First-principles data

According to r2SCAN meta-GGA, a missing oxygen atom with 2 added hydrogen atoms near the interface of o-Hf0.5Zr0.5O2(100) on a-SiO2 (at a depth of 0.6 Å in amorphous SiO2 from interface 1) (remark: one site in one model; includes a wider rearrangement of the stack; not checked against measurements) has a binding energy (positive if bound) relative to 2 separate atoms of interstitial H 2.8 Å into the amorphous SiO2 (Fermi level at mid-gap of orthorhombic Hf0.5Zr0.5O2) of -0.08 eV.